Task: estimate the r²SCAN+rVV10 result for C18H20 (space group P21/c).
Answer: electron density-of-states effective mass 5.6 m₀, 300 K effective density of conduction-band states N_C 3.3e+20 cm^-3, energy offset of the second conduction band from the first 0.00 eV, effective mass (holes) 9.8 m₀, DOS effective mass m*_DOS (holes) 12 m₀ and effective density of states in the valence band at room temperature 1.1e+21 cm^-3

Q: What does r²SCAN+U give for ScGeMoO6 (space group P42nm)?
A: The electron density-of-states effective mass is 12 m₀, the 300 K effective density of conduction-band states N_C is 1e+21 cm^-3, the energy difference from the first conduction band to the next with the same spin is 0.02 eV, the effective mass (holes) is 6.6 m₀, the DOS effective mass m*_DOS (holes) is 11 m₀ and the effective density of states in the valence band at room temperature is 9.6e+20 cm^-3.

Q: What does r²SCAN+rVV10 give for WMo3Te2Se6 (space group P-6m2)?
A: The electron density-of-states effective mass is 2.1 m₀, the 300 K effective density of conduction-band states N_C is 7.8e+19 cm^-3, the energy offset of the second conduction band from the first is 0.00 eV, the effective mass (holes) is 0.96 m₀, the DOS effective mass m*_DOS (holes) is 2.4 m₀ and the effective density of states in the valence band at room temperature is 9.5e+19 cm^-3.

Q: What does r²SCAN+rVV10 give for Rb2PaI4Br2 (space group C2/m)?
A: The electron density-of-states effective mass is 13 m₀, the 300 K effective density of conduction-band states N_C is 1.2e+21 cm^-3, the energy difference from the first conduction band to the next with the same spin is 0.01 eV, the DOS effective mass m*_DOS (holes) is 21 m₀, the effective density of states in the valence band at room temperature is 2.5e+21 cm^-3 and the energy offset ΔE to the next same-spin valence band is 1.59 eV.

Q: What does r²SCAN+rVV10 give for C12H22Br2MgN10O6 (space group P-1)?
A: The electron density-of-states effective mass is 10 m₀, the 300 K effective density of conduction-band states N_C is 8.2e+20 cm^-3, the energy offset of the second conduction band from the first is 0.12 eV, the effective mass (holes) is 9.7 m₀, the DOS effective mass m*_DOS (holes) is 8.0 m₀ and the effective density of states in the valence band at room temperature is 5.7e+20 cm^-3.

Task: estimate the DFT-r2SCAN result for elpasolite Rb2KGaF6.
Answer: electron density-of-states effective mass 0.51 m₀, 300 K effective density of conduction-band states N_C 9.2e+18 cm^-3, energy offset of the second conduction band from the first 2.75 eV, effective mass (holes) 10 m₀, DOS effective mass m*_DOS (holes) 26 m₀ and effective density of states in the valence band at room temperature 3.4e+21 cm^-3

Task: estimate the r²SCAN+rVV10 result for Rb2LiDyBr6 (space group Fm-3m).
Answer: electron density-of-states effective mass 3.5 m₀, 300 K effective density of conduction-band states N_C 1.6e+20 cm^-3, energy offset of the second conduction band from the first 0.00 eV, effective mass (holes) 1.5 m₀, DOS effective mass m*_DOS (holes) 6.3 m₀ and effective density of states in the valence band at room temperature 4e+20 cm^-3

Task: estimate the r²SCAN+rVV10 result for RbLiMgBr4 (space group P21/m).
Answer: electron density-of-states effective mass 0.36 m₀, 300 K effective density of conduction-band states N_C 5.4e+18 cm^-3, energy offset of the second conduction band from the first 1.24 eV, effective mass (holes) 1.6 m₀, DOS effective mass m*_DOS (holes) 3.2 m₀ and effective density of states in the valence band at room temperature 1.5e+20 cm^-3

Task: estimate the r²SCAN+rVV10 result for AlC4N2H4Br3 (space group C2/c).
Answer: electron density-of-states effective mass 7.2 m₀, 300 K effective density of conduction-band states N_C 4.9e+20 cm^-3, energy offset of the second conduction band from the first 0.05 eV, effective mass (holes) 5.2 m₀, DOS effective mass m*_DOS (holes) 7.9 m₀ and effective density of states in the valence band at room temperature 5.5e+20 cm^-3

Task: estimate the r²SCAN+U result for LaCuZnFeO6 (space group Pc).
Answer: electron density-of-states effective mass 1.6 m₀, 300 K effective density of conduction-band states N_C 5.1e+19 cm^-3, energy difference from the first conduction band to the next with the same spin 0.03 eV, effective mass (holes) 5.5 m₀, DOS effective mass m*_DOS (holes) 10 m₀ and effective density of states in the valence band at room temperature 8.2e+20 cm^-3

Q: What does r²SCAN+rVV10 give for C12H4O2S5 (space group P-1)?
A: The electron density-of-states effective mass is 2.5 m₀, the 300 K effective density of conduction-band states N_C is 1e+20 cm^-3, the energy offset of the second conduction band from the first is 0.32 eV, the effective mass (holes) is 1.7 m₀, the DOS effective mass m*_DOS (holes) is 3.6 m₀ and the effective density of states in the valence band at room temperature is 1.7e+20 cm^-3.

Task: estimate the DFT-r2SCAN result for Rb4CaCd3F12 (space group Im-3m).
Answer: electron density-of-states effective mass 0.52 m₀, 300 K effective density of conduction-band states N_C 9.4e+18 cm^-3, energy offset of the second conduction band from the first 2.69 eV, effective mass (holes) 1.1 m₀, DOS effective mass m*_DOS (holes) 1.1 m₀ and effective density of states in the valence band at room temperature 2.8e+19 cm^-3

Q: What does DFT-r2SCAN give for PdCr6S8 (space group R-3)?
A: The electron density-of-states effective mass is 4.9 m₀, the 300 K effective density of conduction-band states N_C is 2.7e+20 cm^-3, the energy difference from the first conduction band to the next with the same spin is 0.00 eV, the effective mass (holes) is 1.0 m₀, the DOS effective mass m*_DOS (holes) is 1.0 m₀ and the effective density of states in the valence band at room temperature is 2.5e+19 cm^-3.

Task: estimate the DFT-r2SCAN result for Sr2Ag(BO3)2 (space group C2/m).
Answer: electron density-of-states effective mass 8.0 m₀, 300 K effective density of conduction-band states N_C 5.7e+20 cm^-3, energy difference from the first conduction band to the next with the same spin 3.62 eV, effective mass (holes) 1.0 m₀, DOS effective mass m*_DOS (holes) 6.4 m₀ and effective density of states in the valence band at room temperature 4.1e+20 cm^-3

Q: What does r²SCAN+rVV10 give for K3HoAc2Se6 (space group C2/m)?
A: The electron density-of-states effective mass is 1.1 m₀, the 300 K effective density of conduction-band states N_C is 2.9e+19 cm^-3, the energy offset of the second conduction band from the first is 0.30 eV, the effective mass (holes) is 1.2 m₀, the DOS effective mass m*_DOS (holes) is 2.0 m₀ and the effective density of states in the valence band at room temperature is 6.9e+19 cm^-3.

Task: estimate the r²SCAN+rVV10 result for TlCuHgS2 (space group P2/c).
Answer: electron density-of-states effective mass 0.37 m₀, 300 K effective density of conduction-band states N_C 5.6e+18 cm^-3, energy offset of the second conduction band from the first 0.99 eV, effective mass (holes) 0.89 m₀, DOS effective mass m*_DOS (holes) 1.1 m₀ and effective density of states in the valence band at room temperature 2.7e+19 cm^-3

Q: What does DFT-r2SCAN give for AgB2S4O16 (space group P-1)?
A: The electron density-of-states effective mass is 8.4 m₀, the 300 K effective density of conduction-band states N_C is 6.1e+20 cm^-3, the effective mass (holes) is 11 m₀, the DOS effective mass m*_DOS (holes) is 6.4 m₀, the effective density of states in the valence band at room temperature is 4.1e+20 cm^-3 and the energy offset ΔE to the next same-spin valence band is 0.22 eV.

Task: estimate the DFT-r2SCAN result for KTlPtF6 (space group P-31c).
Answer: electron density-of-states effective mass 7.4 m₀, 300 K effective density of conduction-band states N_C 5e+20 cm^-3, energy offset of the second conduction band from the first 0.00 eV, effective mass (holes) 1.8 m₀, DOS effective mass m*_DOS (holes) 2.7 m₀ and effective density of states in the valence band at room temperature 1.1e+20 cm^-3

Q: What does r²SCAN+rVV10 give for C17H15BrN2O2 (space group P-1)?
A: The electron density-of-states effective mass is 13 m₀, the 300 K effective density of conduction-band states N_C is 1.2e+21 cm^-3, the energy offset of the second conduction band from the first is 0.05 eV, the effective mass (holes) is 18 m₀, the DOS effective mass m*_DOS (holes) is 9.3 m₀ and the effective density of states in the valence band at room temperature is 7.1e+20 cm^-3.

Q: What does r²SCAN+rVV10 give for Ba2InTiTe5 (space group Cmc21)?
A: The electron density-of-states effective mass is 7.3 m₀, the 300 K effective density of conduction-band states N_C is 5e+20 cm^-3, the energy difference from the first conduction band to the next with the same spin is 0.00 eV, the effective mass (holes) is 3.7 m₀, the DOS effective mass m*_DOS (holes) is 8.0 m₀ and the effective density of states in the valence band at room temperature is 5.7e+20 cm^-3.

Task: estimate the DFT-r2SCAN result for YbPS4 (space group I41/acd).
Answer: electron density-of-states effective mass 10 m₀, 300 K effective density of conduction-band states N_C 8.1e+20 cm^-3, energy difference from the first conduction band to the next with the same spin 0.00 eV, effective mass (holes) 5.3 m₀, DOS effective mass m*_DOS (holes) 4.5 m₀ and effective density of states in the valence band at room temperature 2.4e+20 cm^-3

Q: What does DFT-r2SCAN give for D-type diholmium trisulfide?
A: The electron density-of-states effective mass is 0.73 m₀, the 300 K effective density of conduction-band states N_C is 1.6e+19 cm^-3, the energy offset of the second conduction band from the first is 0.09 eV, the effective mass (holes) is 1.2 m₀, the DOS effective mass m*_DOS (holes) is 1.1 m₀ and the effective density of states in the valence band at room temperature is 3e+19 cm^-3.

Q: What does r²SCAN+rVV10 give for C18H16O4S2 (space group P-1)?
A: The electron density-of-states effective mass is 10 m₀, the 300 K effective density of conduction-band states N_C is 8.3e+20 cm^-3, the energy offset of the second conduction band from the first is 1.56 eV, the effective mass (holes) is 5.1 m₀, the DOS effective mass m*_DOS (holes) is 7.7 m₀ and the effective density of states in the valence band at room temperature is 5.4e+20 cm^-3.

Q: What does DFT-r2SCAN give for Na2AcTcN4 (space group Pmn21)?
A: The electron density-of-states effective mass is 5.1 m₀, the 300 K effective density of conduction-band states N_C is 2.9e+20 cm^-3, the energy offset of the second conduction band from the first is 0.00 eV, the effective mass (holes) is 3.7 m₀, the DOS effective mass m*_DOS (holes) is 9.1 m₀ and the effective density of states in the valence band at room temperature is 6.9e+20 cm^-3.

Q: What does DFT-r2SCAN give for Pa2OF8 (space group C2/m)?
A: The electron density-of-states effective mass is 10 m₀, the 300 K effective density of conduction-band states N_C is 7.9e+20 cm^-3, the energy offset of the second conduction band from the first is 0.03 eV, the effective mass (holes) is 4.7 m₀, the DOS effective mass m*_DOS (holes) is 7.5 m₀ and the effective density of states in the valence band at room temperature is 5.1e+20 cm^-3.

Task: estimate the r²SCAN+U result for BaV2F8 (space group C2/m).
Answer: electron density-of-states effective mass 20 m₀, 300 K effective density of conduction-band states N_C 2.3e+21 cm^-3, energy difference from the first conduction band to the next with the same spin 0.01 eV, DOS effective mass m*_DOS (holes) 33 m₀, effective density of states in the valence band at room temperature 4.8e+21 cm^-3 and energy offset ΔE to the next same-spin valence band 0.08 eV

Task: estimate the DFT-r2SCAN result for AgScSe2 (space group P212121).
Answer: electron density-of-states effective mass 2.9 m₀, 300 K effective density of conduction-band states N_C 1.2e+20 cm^-3, energy offset of the second conduction band from the first 0.00 eV, effective mass (holes) 0.63 m₀, DOS effective mass m*_DOS (holes) 0.69 m₀ and effective density of states in the valence band at room temperature 1.4e+19 cm^-3

Task: estimate the r²SCAN+rVV10 result for RbLuHgS3 (space group Cmcm).
Answer: electron density-of-states effective mass 0.38 m₀, 300 K effective density of conduction-band states N_C 5.9e+18 cm^-3, energy offset of the second conduction band from the first 0.88 eV, effective mass (holes) 0.95 m₀, DOS effective mass m*_DOS (holes) 1.5 m₀ and effective density of states in the valence band at room temperature 4.8e+19 cm^-3

Task: estimate the DFT-r2SCAN result for ScTaSi2O8 (space group I-4m2).
Answer: electron density-of-states effective mass 4.5 m₀, 300 K effective density of conduction-band states N_C 2.4e+20 cm^-3, energy offset of the second conduction band from the first 1.05 eV, effective mass (holes) 2.5 m₀, DOS effective mass m*_DOS (holes) 3.6 m₀ and effective density of states in the valence band at room temperature 1.7e+20 cm^-3

Task: estimate the DFT-r2SCAN result for Na7Al3O8 (space group P-1).
Answer: electron density-of-states effective mass 0.44 m₀, 300 K effective density of conduction-band states N_C 7.3e+18 cm^-3, energy offset of the second conduction band from the first 1.51 eV, effective mass (holes) 24 m₀, DOS effective mass m*_DOS (holes) 17 m₀ and effective density of states in the valence band at room temperature 1.7e+21 cm^-3

Q: What does DFT-r2SCAN give for Bi3O4Cl (space group P4/mmm)?
A: The electron density-of-states effective mass is 0.35 m₀, the 300 K effective density of conduction-band states N_C is 5.2e+18 cm^-3, the energy offset of the second conduction band from the first is 2.16 eV, the effective mass (holes) is 3.4 m₀, the DOS effective mass m*_DOS (holes) is 8.8 m₀ and the effective density of states in the valence band at room temperature is 6.6e+20 cm^-3.

Task: estimate the r²SCAN+rVV10 result for La5GaTe8 (space group I-4).
Answer: electron density-of-states effective mass 0.60 m₀, 300 K effective density of conduction-band states N_C 1.2e+19 cm^-3, energy offset of the second conduction band from the first 0.11 eV, effective mass (holes) 0.79 m₀, DOS effective mass m*_DOS (holes) 2.0 m₀ and effective density of states in the valence band at room temperature 7.2e+19 cm^-3